Calculated properties

Formula & Symmetry & System & Theory & Remark & Total energy with respect to the R3m configuration with 29% unlike-atom pairs [meV per atom] \\
\hline
Mg3Zn4O7 & R3m & R3m order with 43% unlike pairs & PBEsol & doubtful: it includes the strain energy of another functional's geometry & -1.157 \\